r2SCAN meta-GGA gives barium hafnium titanium oxide (Ba$_3$Hf$_2$TiO$_9$) in P$\bar{3}$m1 a bulk modulus divided by modulus of rigidity of 1.57, a speed of longitudinal sound waves of 6.48 km/s, a shear sound velocity of 3.80 km/s, an average speed of sound of 4.22 km/s, a T$_{Debye}$ of 522 K and a minimum lattice thermal conductivity κ$_{min}$ of 1.4 W/(m K).
r2SCAN meta-GGA predicts that AuZn3Ga in P21 has a cell volume per atom of 16.0 Å3/atom.